DFT results

compound	symmetry	case	functional	remark	result	observed
GaPb₂Sn₂	P2/c	(100) slab, 6.1 Å film	LDA	doubtful	density of states within about 0.2 eV of the Fermi energy 0.305 states/eV per atom	-
Si3C	P3m1	neutral Si vacancy (site 8 of 9), 36-atom cell, C-rich	PET-OMAD-S (machine-learned potential)	-	defect formation enthalpy ΔHf 0.04 eV	-
CsOs₂O₆	I4₁/amd	substitutional H impurity at the O site, 1 in 24	r2SCAN	-	unit-cell parameter a 7.167 angstrom; lattice constant c 10.14 angstrom; average distance from the dopant site to its 2 nearest neighbors 1.881 angstrom; change in average atomic volume -0.383 %	-
AlSb (aluminum antimonide)	-	-	HSE06@PBE	-	theoretical Eg 1.75 eV	band gap 1.63 eV (zincblende)
ordered Zr₀.₅Ti₀.₅O₂	C2/m	-	MACE-MPA-0+D3(BJ) (machine-learned potential)	-	enthalpy of formation -3.33 eV/atom	ZrTiO4 (Pbcn): formation enthalpy -2024.1 kJ/mol, or -3.4964 eV/atom (298 K)
TaAsP	C2/m	(100) slab, 4.0 Å film	PBE	doubtful: it includes the strain energy of another functional's geometry	E_surf 1.04 J m-2	-
InGa₂SbAs₂	P3m1	(112̄0) slab, 10.7 Å film	PBE+D3	doubtful: it includes the strain energy of another functional's geometry	E_surf 0.62 J m-2	-
ordered In₀.₅Ga₀.₅S	R3m	2D sheet, 3 layers	PBE+D3	doubtful	electron affinity 5.08 eV	-